We ran r²SCAN on TlAlGeS3 in P21/m and found that its energy separation between the two highest valence bands is 1.11 eV.
We ran r²SCAN on Bi₂CaO₄ in No. 12 and found that its energy separation between the two highest valence bands is 0.12 eV.
We ran r²SCAN on U₂K₂O₇ in No. 14 and found that its energy separation between the two highest valence bands is 0.09 eV.
When InZn₂AsO₆ in No. 15 is calculated with r²SCAN, the energy separation between the two highest valence bands is 0.00 eV.
We ran r²SCAN on PbSr₂O₄ in No. 55 and found that its energy separation between the two highest valence bands is 0.00 eV.
We ran r²SCAN on GaNaOS in No. 26 and found that its energy separation between the two highest valence bands is 0.00 eV.
When Ag3SeF in P21/c is calculated with r²SCAN, the energy separation between the two highest valence bands is 0.00 eV.
We ran r²SCAN on Ca₃N₂ in No. 60 and found that its energy separation between the two highest valence bands is 0.00 eV.
When Re₂MgBa₂N₆ in No. 166 is calculated with r²SCAN, the energy separation between the two highest valence bands is 0.28 eV.
We ran r²SCAN on Ba2Ti3Ta4O18 in P21/c and found that its energy separation between the two highest valence bands is 0.00 eV.
When In₅AgTe₈ in No. 111 is calculated with r²SCAN+rVV10, the energy separation between the two highest valence bands is 0.00 eV.
We ran r²SCAN on Li3NbO4 in Pmn21 and found that its energy separation between the two highest valence bands is 0.00 eV.
When TlOF in No. 62 is calculated with r²SCAN, the energy separation between the two highest valence bands is 0.00 eV.
When C₉H₁₀ClNO₂ in No. 2 is calculated with r²SCAN+rVV10, the energy separation between the two highest valence bands is 0.09 eV.
When Al₂Ba₃P₄ in No. 15 is calculated with r²SCAN+rVV10, the energy separation between the two highest valence bands is 0.16 eV.
We ran r²SCAN+rVV10 on (N2H6)(BF4)2 in P-1 and found that its energy separation between the two highest valence bands is 0.01 eV.
We ran r²SCAN on TlSO₃Cl in No. 166 and found that its energy separation between the two highest valence bands is 0.02 eV.
When ZnLiNa₂Cl₅ in No. 36 is calculated with r²SCAN, the energy separation between the two highest valence bands is 0.00 eV.
We ran r²SCAN on La3Si2O7Cl3 in P21 and found that its energy separation between the two highest valence bands is 0.00 eV.
When Al₂CaC₂ in No. 164 is calculated with r²SCAN, the energy separation between the two highest valence bands is 0.00 eV.
When C₁₀H₁₈N₂O₈Zn in No. 14 is calculated with r²SCAN+rVV10, the energy separation between the two highest valence bands is 0.07 eV.
We ran r²SCAN on double perovskite WCa₃O₆ and found that its energy separation between the two highest valence bands is 0.00 eV.
We ran r²SCAN on Y₂S₃O₁₂ in No. 167 and found that its energy separation between the two highest valence bands is 0.00 eV.
When Cu₂Ba₃Cs₂Sb₂S₁₀ in No. 12 is calculated with r²SCAN+rVV10, the energy separation between the two highest valence bands is 0.16 eV.
When CuKP₂Se₅ in No. 14 is calculated with r²SCAN+rVV10, the energy separation between the two highest valence bands is 0.00 eV.
When AgTmTe₂ in No. 164 is calculated with r²SCAN+rVV10, the energy separation between the two highest valence bands is 0.00 eV.
We ran r²SCAN on langbeinite-type Be₃Zn₂K₂F₁₂ and found that its energy separation between the two highest valence bands is 0.00 eV.
When Tb₂CBrCl in No. 156 is calculated with r²SCAN+rVV10, the energy separation between the two highest valence bands is 0.00 eV.
When TaLaRa₂O₆ in No. 12 is calculated with r²SCAN, the energy separation between the two highest valence bands is 0.01 eV.
We ran r²SCAN+rVV10 on ErTmAg2S4 in P2/m and found that its energy separation between the two highest valence bands is 0.00 eV.
We ran r²SCAN on KLaO2 in R-3m and found that its energy separation between the two highest valence bands is 0.00 eV.
We ran r²SCAN+rVV10 on YLaK₂S₄ in No. 10 and found that its energy separation between the two highest valence bands is 0.00 eV.